DFT results

In-Ga-Zn oxide (amorphous, 2:1:3 metal atomic ratio), metal with a share of the trapped electrons at an O vacancy (charge 0) by LAK on r2SCAN geometries (remark: such values missed their lab check; a learned potential made the glass; some sites may ionize in a larger cell) → site-averaged magnitude of the ⁷¹Ga NMR quadrupolar coupling C_Q (7 such Ga sites) 18.5 MHz, lower end of the range of unsigned ⁷¹Ga quadrupole couplings C_Q at 7 such gallium sites 12.3 MHz, maximum absolute ⁷¹Ga quadrupolar coupling constant C_Q among 7 sites where that atom is Ga 26.1 MHz, 1σ variability of the ⁷¹Ga QCC magnitude (C_Q) among 7 Ga sites 5.2 MHz
amorphous In-Ga-Zn oxide (In:Ga:Zn = 2:1:1), metal atom (of those within 4 Å) whose 1s level changes most at an O vacancy (charge +2) by HSE06 on r2SCAN geometries (remark: such values missed their lab check; a learned potential made the glass; most sites include a lasting rearrangement of the glass) → site-averaged magnitude of the ⁷¹Ga NMR quadrupolar coupling C_Q (5 such Ga sites) 26.5 MHz, lower end of the range of unsigned ⁷¹Ga quadrupole couplings C_Q at 5 such gallium sites 12.6 MHz, maximum absolute ⁷¹Ga quadrupolar coupling constant C_Q among 5 sites where that atom is Ga 40.7 MHz, 1σ variability of the ⁷¹Ga QCC magnitude (C_Q) among 5 Ga sites 12.8 MHz